α-quartz SiO2(0001) surface with 9.7 geminal OH groups per nm², etch step (*O)Si(OH)3 + H2O(g) + H2O(g) → *OH + H2O(g) + Si(OH)4(g) (H2O breaking the last Si-O back bond, with a second H2O as the proton's relay; once the site has reacted with 1 H2O), lateral cell size: 1.44 nm² by r2SCAN+rVV10 -> zero-point correction to the activation barrier (from the adsorbed state) -0.04 eV, zero-point correction to the transition-state energy (relative to the separated reactants) 0.18 eV, zero-point correction to the co-adsorption energy of both molecules before reaction 0.22 eV, zero-point correction to the reaction energy (from the separated reactants to the separated products) 0.01 eV
Si(100)-(2×1), with one OH and one H on each dimer, and every OH on the same side of the row, reaction O-H* + O-AlCl2* → (O)2AlCl* + HCl (later ligand exchange; following O-H* + AlCl3 → O-AlCl2* + HCl; the grafted Al is bonded to one O and one OH of the surface), 1.18 nm² cell by r2SCAN+rVV10 -> zero-point correction to the activation barrier -0.11 eV, zero-point correction to the reaction energy (to the separated products) -0.14 eV
clean Si(001)-(2×1), reaction BH3(g) → BH2* + H* (dissociative adsorption; BH2 goes to the Ge atom and H to the Si atom) at the two atoms of one dimer (bare Si and bare Ge), 2.36 nm² simulation cell by r2SCAN+rVV10 -> zero-point correction to the activation barrier (from the adsorbed state) -0.05 eV, zero-point correction to the transition-state energy (relative to the separated reactants) 0.06 eV, zero-point correction to the adsorption energy before reaction 0.11 eV